Simulation summary

alpha-quartz SiO2 (P3221), Tc on Si's site, net spin 2 μB at charge +1 and 1 μB at charge 0 | HISS (remark: the spin is unsure; such values missed their lab check) | relaxation energy in charge state +1, from the equilibrium geometry of charge state 0 1.25 eV | Huang–Rhys factor S for relaxation in charge state +1 from the geometry of charge state 0 31 | effective harmonic phonon energy of the q = +1 potential energy curve in the +1/0 configuration coordinate diagram 32 meV | relaxation energy in charge state 0, from the equilibrium geometry of charge state +1 1.25 eV | Huang–Rhys factor S for relaxation in charge state 0 from the geometry of charge state +1 28 | effective harmonic phonon energy of the q = 0 potential energy curve in the +1/0 configuration coordinate diagram 36 meV
amorphous gallium zinc oxide with an atomic Ga:Zn ratio of 5:1, O atom (neighbours Ga at 1.83 Å (which has 5 O), Ga at 1.86 Å (4 O), Ga at 1.92 Å (4 O); 2.37 Å from the defect) at an O vacancy holding one H (charge -1; as H on metal; the missing O was bonded to 2 Ga and 1 Zn; nearest metals Ga at 1.4 Å, Ga at 1.8 Å, Zn at 2.8 Å, Ga at 3.2 Å and Ga at 3.3 Å) | r2SCAN ΔSCF (remark: not checked against measurements; a learned potential made the glass; metals trap two of the electrons; without the cell's charged background, about 0.2 eV higher per unit of positive charge) | O 1s BE shift vs. mean O BE of the defect-free film -0.21 eV
amorphous In-Ga-Zn oxide (In:Ga:Zn = 1:1:4), O atom (bonded to 2 In and 2 Zn; 3.41 Å from the defect) (the higher in coupling of 2 such) at an O vacancy (charge +2; the missing O was bonded to 1 In, 1 Ga and 2 Zn; nearest metals Zn at 2.6 Å, In at 2.6 Å, Ga at 2.7 Å, Zn at 2.8 Å and Ga at 3.2 Å) | HSE06 on r2SCAN geometries (remark: such values missed their lab check; a learned potential made the glass) | ¹⁷O quadrupole coupling constant (C_Q) 3.73 MHz
theta-Al2O3 (C2/m), interstitial H, net spin 0 μB at charge +1 and 1 μB at charge 0 | HISS (remark: one charge is never the lowest (negative U); the carrier changes its orbital on the way; from an extrapolated curve; such barriers missed their lab check, and real ones can be far lower) | classical electron trapping barrier from configuration-coordinate potential energy curves, defect charge +1 before capture 0.29 eV | nonradiative electron capture barrier in the Marcus approximation, charge state +1 before capture 0.33 eV | activation barrier for capture of a hole at charge 0, Marcus model 0.34 eV
thermal ALD of Ru on Ru(10-15) from Ru(N,N'-dimethylacetamidinate)2(CO)2, followed by O2, doses: 10 Pa for 2 s then 100 Pa for 10 s, with 5 s purges, Me-amd: N,N'-dimethylacetamidinate | a mean-field microkinetic model on rev-vdW-DF2 (worse than guessing on published processes) (remark: this model missed its lab check; every site acts as a step edge in the model; the precursor already loosens a ligand as it lands; the model has no sink for the precursor's carbon, so any that stays limits growth; saturation is unsure, as dense layers rebuild the surface; rests on which adsorbates are assumed to crowd each other; the precursor may go on decomposing, so the real window may end far lower; the film may be impure; by-products leave only because the model's crowding weakens their binding) | onset temperature of the ALD window in a scan from 50 to 400 °C 225 °C
monolayer CuInP2Se6 in the CuInP2S6 structure, at -4% biaxial strain, relaxed from a polar start, dipole pointing down | r2SCAN+rVV10 (remark: not checked against measurements; it has no polar well) | K-point valence band edge referenced to the upper vacuum level -5.008 eV | EC(Γ) − E_vac,top -3.842 eV
MoCl4* dissociation to MoCl3* + Cl* on Si/Mo(321) with 5.4 Si atoms/nm², surface cell area 1.11 nm² | harmonic transition-state theory on optB88-vdW//rev-vdW-DF2 (remark: the same calculation in rev-vdW-DF2 missed its lab check on clean surfaces' barriers; may be too fast, as any rise to the separated fragments isn't counted) | log10 of the probability of reaction per surface impingement from the gas at 300 °C 0.0
SiH2(NHtBu)2 adsorbed on bare wurtzite ZnO(10-10), coverage 0.54 per nm², intact | ωB97M-V//r2SCAN+rVV10 (remark: not checked against measurements; at best metastable, as a reacted form is lower in r2SCAN+rVV10) | electronic adsorption energy ΔE_ads, exothermic negative -3.08 eV